Simulation summary

compound; symmetry; method; density of states within about 0.4 eV of the Fermi level [states/eV per atom]; spin polarisation near the Fermi level [%]; largest spin moment on one atom [μB]
Ni₃Co₃Fe; No. 176; r2SCAN; 0.666; -58.01; 2.992